1. Ga$_{2}$Rh$_{5}$NbY$_{2}$ (space group #127): r²SCAN colour parameter L* 76, redness (a*) 2, CIELAB b* 3, chroma C* 4
2. Rh$_{5}$W (space group #65): r²SCAN colour parameter L* 88, redness (a*) 0.00, CIELAB b* 1, chroma C* 1
3. AlGa$_{4}$Ir$_{5}$ (space group #123): r²SCAN colour parameter L* 74, redness (a*) 1, CIELAB b* 4, chroma C* 4
4. Sc6As2SeS3 (space group C2/m): r²SCAN colour parameter L* 55, redness (a*) -2, CIELAB b* -5, chroma C* 5